Task: estimate the SevenNet-l3i5 (machine-learned potential) result for V2CuNi (C2/m) (remark: doubtful: it relaxed to a cell whose proportions differ from the given one's by over 8%).
Answer: maximum zone-centre vibrational frequency of the computational cell 286.9 cm-1 and energy of mixing ΔE_mix (reference states: VNi and VCu, both in space group Pmma) 23.55 meV per atom

Q: What does MACE-MPA-0 (machine-learned potential) give for LuScFe4C4 (F222)?
A: The maximum zone-centre vibrational frequency of the computational cell is 789.4 cm-1.

Q: What does SevenNet-l3i5 (machine-learned potential) give for LaYAg2O2 (Imma)?
A: The maximum zone-centre vibrational frequency of the computational cell is 532.0 cm-1 and the energy of mixing ΔE_mix (reference states: LaAgO and YAgO, both in space group P4/nmm) is 13.41 meV per atom.

Task: estimate the HSE result for Mg3ZnN (Pm-3m).
Answer: maximum zone-centre vibrational frequency of the computational cell 493.5 cm-1, ν_H 0.226, polycrystalline longitudinal elastic wave velocity v_l 6.620 km/s, aggregate shear-wave velocity V_S 3.940 km/s and Debye characteristic temperature from elastic data 520.3 K

Task: estimate the GGA-PBEsol result for CoMg4 (Pm-3m).
Answer: maximum zone-centre vibrational frequency of the computational cell 394.9 cm-1 and ν_H 0.356

Q: What does MACE-MPA-0 (machine-learned potential) give for SrAlGa5 (P4mm)?
A: The maximum zone-centre vibrational frequency of the computational cell is 282.7 cm-1.

Q: What does GGA-PBEsol give for ZnPb3Si2 (Pn-3m)?
A: The maximum zone-centre vibrational frequency of the computational cell is 206.2 cm-1.

Task: estimate the r²SCAN result for Rb2SnBr2Cl4 (I4/mmm).
Answer: maximum zone-centre vibrational frequency of the computational cell 297.7 cm-1 and energy of mixing ΔE_mix (reference states: Rb2SnBr6 and Rb2SnCl6, both in space group Fm-3m) 4.329 meV per atom